{"compound": "tetragonal Mg2CuAlTe4", "space_group": "I-42m", "method": "DFT-HSE06", "calculated smallest direct gap [eV]": 2.518, "orientationally averaged effective hole mass (harmonic average) [mₑ]": 0.569}
{"compound": "tetragonal Ba2ZrS2Te2", "space_group": "I4/mmm", "method": "DFT-PBEsol", "lowest zone-centre optic mode frequency (negative when imaginary) [cm-1]": 50.83}
{"compound": "Ti2Cu4Ni2B", "space_group": "I4/mmm", "method": "DFT-HSE06", "density of states within about 0.2 eV of the Fermi energy [states/eV per atom]": 0.711}
{"compound": "Mg2GeSn3O6", "space_group": "Cm", "method": "MGGAC", "calculated band gap [eV]": 1.71}